compound, space group, case, functional, remark, result
CHF3 adsorbate on a clean AlN(10-10) substrate, -, "coverage 1.08 per nm², intact", r²SCAN+rVV10, not checked against measurements, adsorption energy (negative if bound) -0.81 eV
borosilicate glass with four B to 15 Si (modelled as Si30B8O72), -, "reaction B-O + H2 → B-H + H-O of one molecule with one B-O bond, at the bond with the lowest transition state found", PBE0-D3(BJ) on r²SCAN+rVV10 geometries, "barely checked against measurements; the glass is a bond-switching model; probably about 0.2 eV too low, to judge by coupled cluster on molecules", activation barrier (from the molecule's lowest state beside the bond) 1.82 eV
β-Ga2O3 (C2/m) with substitutional Ta_Ga at a concentration of 1.6×10²¹ cm⁻³ (4.17% of Ga sites), -, "periodic array of neutral dopants, site beside 6 O, at the undoped r2SCAN lattice, site symmetry m, no spin-orbit coupling", TASK on r²SCAN geometries, "not checked against measurements; dopant states pin the Fermi level, so the carrier count is an estimate", mean energy of the minority-spin Ta d level in the conduction band (above the valence band edge) 6.61 eV; bottom of the minority-spin Ta d level in the conduction band (above the valence band edge) 6.32 eV; top of the minority-spin Ta d level in the conduction band (above the valence band edge) 6.99 eV; filling of the minority-spin Ta d level in the conduction band 0.0 %; share on Ta of the minority-spin Ta d level in the conduction band 62 %
a free-standing (010) film of 6 cation layers cut from polar orthorhombic (Pca21) Hf0.5Zr0.5O2, -, "polar axis c, Hf and Zr in alternate planes, with 2 × (O replaced by 2 F) on each face per 27 Å² cell", one-shot HSE06 on r²SCAN+rVV10 orbitals and geometries, not checked against measurements; the bare film is only metastable; it may have no barrier to the lower form; only metastable, "energy change from the bare film (per O replaced by 2 F, taking up HF and giving off H2O, negative if favorable) -2.401 eV; change in ionisation energy from the bare film (from the bulk band edge, mean of both faces) 0.04 eV"
one additional Cl atom incorporated in an amorphous Ta50N32O18 matrix, -, "in one cell, at the highest saddle of the easiest endless path, with nearby atoms Ta 2.30, Ta 2.33, Ta 2.45, N 2.48, N 2.62, Ta 2.65, Ta 2.90 Å away, without zero-point energy", DFT (r2SCAN), "not checked against measurements; a cell of the glass isn't fully settled; the settled glass's own saddles weren't calculated, which makes the barrier unsure; an unconverged hop may be higher; for H in metallic glasses such barriers are mostly above the measured ones; a learned potential made the glass", "activation energy of permeation (per atom, from Cl2 gas) 3.68 eV"
wurtzite ZnO, P63mc, "Cu on Zn's site next to S on O's site, charge +1, spin 1, about Cs symmetry, nucleus: O with 4 Zn at 1.95 to 1.98 Å, 5.34 Å from the atom with the most spin, mean of 2 alike", hybrid DFT (HSE06), -, principal ¹⁷O hyperfine value (smallest in size) -0.94 MHz; principal ¹⁷O hyperfine value (middle in size) -0.94 MHz; principal ¹⁷O hyperfine value (largest in size) -6.81 MHz; core-polarization part of the isotropic ¹⁷O hyperfine coupling 1.62 MHz
BH2OC(CH3)(CHC(CH3)(O))* → BHOC(CH3)(CHC(CH3)(O))* + H* on Rh(100), -, -, r²SCAN+rVV10//rev-vdW-DF2, the same calculation in rev-vdW-DF2 missed its lab check, energy of the transition state relative to the gas-phase reactant -2.51 eV
interstitial Sb in amorphous BN with sp²-hybridized bonding, -, "charge +2, mean over cells' lowest sites", DFT (r2SCAN), the glass is a bond-switching model, Bader charge of Sb 1.19 e; net spin moment 1 μB
"hydroxylated α-Al2O3(0001), with 15.3 bridging OH per nm²", -, "O atom (in C10H14IrO4; bonded to C; accepting 2 H bonds from O) of the adsorbed product of the step O-H* + Ir(acac)3 → O-Ir(acac)2* + Hacac, coverage 0.73 per nm²", r²SCAN ΔSCF on r²SCAN+rVV10 geometries, not checked against measurements; the product may have lower forms, core-level O 1s binding-energy shift (relative to O bonded to C and Ir in gaseous Ir(acac)3) -2.52 eV; initial-state part of the O 1s shift (relative to O bonded to C and Ir in gaseous Ir(acac)3) -2.01 eV
HCOOH* → CHOH* + O* on Mo(321) precovered with 7.2 Cl/nm², -, 1.11 nm² cell, optB88-vdW//rev-vdW-DF2, "the same calculation in rev-vdW-DF2 missed its lab check on clean surfaces' barriers; the layer rearranges into a higher form than its reference, and a lower one may exist; any barrier to entering the layer is left out", energy of the transition state relative to the gas-phase reactant -0.70 eV
fluorinated (-111) facet of m-ZrO2 carrying 18.0 F per square nanometre, -, "ligand transfer F* + HCOOH → HCOO* + HF, which hands HCOO to a top Zr atom (originally bonded to 5 F and 3 O), 1.33 nm² cell", ωB97M-V//r²SCAN+rVV10, "r2SCAN+rVV10 missed its lab check on barriers; the product has a lower form; the starting site has a lower form; the surface is metastable, as it has a lower form", "overall barrier (largest rise from any state to a later one, desorption included) 1.38 eV"
baddeleyite-type HfO2, -, "scandium-lanthanum pair (Sc(Hf)–La(Hf)), charge -1, spin 1/2, about C1 symmetry, nucleus: O with 1 Sc at 2.04 Å, 1 Hf at 2.07 Å, 1 O at 2.11 Å and 1 La at 2.35 Å, with the most spin", r²SCAN on HSE06 geometries, this charge is never the stable one, quadrupole coupling eQVzz/h of ¹⁷O -7.61 MHz; net spin on the atom (in its Voronoi cell) 0.468 electrons